Hf2Se6Zr (P-31m), two-dimensional structure, 3-layer-thick film / HSE06@PBE / theoretical lowest direct band-gap energy E_dir 2.038 eV
D03-ordered AlFe3, (110) surface, 4.1 Å thick layer / LDA (remark: doubtful: it includes the strain energy of another functional's geometry) / E_surf 2.60 J/m²
Li4SrB2O6 (P42/mnm) / PBE / volume 11.0 Å³/atom
Al3InP2Sb2 (Cm) / PET-MAD-S 1.6 (machine-learned potential) / B0 60 GPa
LiS4Ta2, two-dimensional structure / RPBE / electronic density of states near the Fermi level (within about 0.4 eV) 0.354 states/eV per atom
In2GaAl2As5 (R3m), (11-20) surface, 8.4 Å film / PET-OMAD-S (machine-learned potential) / E_surf 0.59 J/m²
Ba2AgSb (Fm-3m) / HSE06@PBE / theoretical band gap 0.53 eV
wurtzite MgO (P63mc), (10-10) surface, 8.6 Å film / LDA (remark: doubtful: it includes the strain energy of another functional's geometry) / E_surf 1.49 J/m²; vs measured: MgO (Fm-3m): mean surface energy = 1 J/m² (298 K, in vacuum or inert gas)
AlB2-type B2Zr (P6/mmm), (11-20) surface, 4.7 Å thick layer / r2SCAN (remark: doubtful: the k-mesh, or the interpolation on it, may be too coarse) / electronic density of states near the Fermi level (within about 0.2 eV) 0.316 states/eV per atom
Mg4TeSe3 (R3m), Br substituting for Se (site 1 of 3), under -3% of biaxial strain in the (0001) plane (on the ordered crystal's own axes), 1 in 12 / PBE+D3(BJ) (remark: doubtful) / net spin magnetisation per cell 0.483 μ_B / maximum local spin moment 0.007 μ_B
β-Ge3N4 (P63/m), (0001) surface, 7.8 Å thick layer / PBE0@PBE / conduction band minimum below the vacuum level 4.56 eV
Al2SeTe (R3m), neutral Se vacancy, 28-atom supercell, referenced to the pure elements / PET-OMAD-S+D3(BJ) (machine-learned potential) / E_f 3.64 eV
La2O7Ti2 pyrochlore / PBEsol / a 10.37 Å
AsGa5Sb4 (Imm2) / PBE / volume 28.7 Å³/atom
GaInS2, two-dimensional structure / HSE06 / theoretical maximum gap around the Fermi energy 2.857 eV / theoretical ε(lowest unoccupied) − ε(highest occupied) 2.857 eV
MoS4W, Se at the S position (next to 1 Mo and 2 W) in a sheet, site fraction 1/24 / PBEsol / a 3.149 Å / b 5.454 Å / vertical distance between the top and bottom atoms 3.311 Å / mean dopant-site bond length (CN = 3) 2.522 Å / relative change in area per atom 0.306 %